Computed values

formula  symmetry  case  functional  remark  result
Zr₃Sc₂C₄  C2/m  -  r²SCAN  the magnetic order is undecided  maximum local moment m_max 0.04 Bohr magnetons; μ0M 0.04 T; modulus of the electron spin polarization P(EF) 40 %
IrCo₇  P-6m2  (10-10) slab  r²SCAN  -  surface energy γ 2.29 J/m²
InYSe₃  Cmc2₁  -  HSE06+D3  -  calculated Eg^dir 2.23 eV; mass per unit volume 5.24 g/cm^3; energy relative to competing phases 58 meV/atom
SmKO₂  R-3m  -  r²SCAN  -  heat of formation -2.91 eV/atom
NaGd4S5  R-3m  temperature: 300  Boltzmann equation in r²SCAN  without scattering by electrons or spins; metallic, and in good metals electrons carry most of the heat; the lattice part leaves out scattering by electrons, so may be too high  r2SCAN direction-averaged lattice thermal conductivity κL at room temperature 7.02 W/(m K); κ_lat along the lowest-conductivity axis (T = 300 K, BTE, r²SCAN) 3.00 W/(m K); highest-to-lowest directional ratio of lattice thermal conductivity κl at room temperature obtained by solving the BTE with r2SCAN force constants 3.02
Hf3BN2  Immm  -  Meep, on r²SCAN  -  ER of the wire-grid polarizer (WGP) at 365 nm 17.4 dB; transmittance of the wire-grid polariser at a wavelength of 365 nm 68 %
CaAl4  I4/mmm  (101) surface  r²SCAN  -  surface energy γ 0.85 J/m²
Hf₂CrO₆  P-1  -  Boltzmann equation in r²SCAN+U  -  relative contribution of phonon coherences to the lattice thermal conductivity at room temperature (BTE, r2SCAN+U) 3.22 %; mean relative phonon linewidth at room temperature (BTE, r2SCAN+U) 1.86 %
InCdPSe  R3m  -  AMSET without the carriers' screening of phonons (r²SCAN's bands fitted to HSE06's, with spin-orbit coupling)  -  Fröhlich scattering fraction for holes in the impurity-free crystal at 600 K 94 %; p-type power factor anisotropy at 600 K (AMSET, best-axis peak over worst-axis value at the same doping) 1.0; maximum p-type power factor along the best axis at 600 K from AMSET 19.8 μW/(cm K²); σ (p = 10¹⁹ cm⁻³, 600 K, AMSET) 33 S/cm; AMSET-calculated mobility at 600 K for a hole concentration of 10¹⁹ cm⁻³ 21 cm²/(V s)
KSc(SO4)2  C2/m  -  HSE  -  calculated E_gap 6.50 eV
Fe₃Se₄S₂  Pm  -  r²SCAN  -  bulk modulus 132 GPa
SnPr₃Te₂  C2/c  -  r²SCAN+rVV10  -  volume per atom 33.0 A^3/atom
AlZn₂AgS₄  I-42m  -  r²SCAN  -  bulk modulus 75 GPa
GaCo₃Nb₂  P6₃/mmc  (10-12) slab  r²SCAN  -  work function 3.95 eV
CdNpO4  C2/m  -  r²SCAN  the magnetic order is undecided  maximum local moment m_max 0.97 Bohr magnetons; μ0M 0.15 T
Si2Te  Cmcm  -  Boltzmann equation in r²SCAN+rVV10  without scattering by electrons  highest-to-lowest directional ratio of lattice thermal conductivity κl at room temperature obtained by solving the BTE with r2SCAN force constants 20.02; κ_lat along the lowest-conductivity axis (T = 300 K, r2SCAN+rVV10) 1.27 W/(m K); orientation-averaged phonon thermal conductivity at room temperature from r²SCAN Boltzmann transport calculations 14.69 W/(m K)
SnCd₃K₂P₄  Cm  -  HSEsol  -  calculated Eg^dir 0.12 eV; calculated fundamental gap including spin–orbit effects 0.12 eV; mass per unit volume 4.33 g/cm^3; energy relative to competing phases -7 meV/atom
GaPrSi  Cmcm  -  r²SCAN  -  volume per atom 24.5 A^3/atom
HgCaO₂  R-3m  -  DD-RSH-CAM with spin-orbit coupling  -  calculated E_gap 5.16 eV
GdAgTe2  P-421m  (101) surface  r²SCAN  -  surface energy γ 0.45 J/m²
Cu₂YP₂  P-3m1  -  G0W0 from r²SCAN  -  G0W0 quasiparticle lifetime of electrons 2 eV above the Fermi level 13.9 fs; G₀W₀ IMFP for 2 eV electrons 6.7 nm; G₀W₀ IMFP for 5 eV electrons 1.9 nm; inelastic lifetime τ of 2 eV holes in the G0W0 approximation 3.5 fs; G0W0 hole inelastic mean free path at 2 eV 1.0 nm
Sr₆N₃ClF₂  P-3m1  -  r²SCAN with the gap of HSE06, with independent particles  -  k_film(193 nm) 0.86; 193 nm refractive index (RI) of the film 1.75
olivine-type Ca₂GeS₄  -  (121) slab  r²SCAN  -  surface energy γ 0.56 J/m²
CuV2O6  P-1  -  Meep, on r²SCAN+U with the gap of HSE06  -  ER of the wire-grid polarizer (WGP) at 365 nm 0.5 dB; transmittance of the wire-grid polariser at a wavelength of 365 nm 96 %